crystal & case & functional & remark & core-level Rh 3d5/2 binding energy (from the Fermi level, calibrated to one measured line) [eV] & core-level Rh 3d5/2 binding-energy shift (relative to the substrate's own line) [eV] \\
\hline
bare Rh(111) & surface Rh atom (bonded to H and 9 Rh; level with the adsorbate-free surface's top heavy atom; one of 4 alike) beside reacted SiH2Cl2 (split into Cl2Si (on Rh) and 2 × H (on Rh)), coverage 1.01 per nm² & RPBE ΔSCF on r²SCAN+rVV10 geometries & its lab check passed, but had no case like this; other products may be lower & 306.80 & -0.42 \\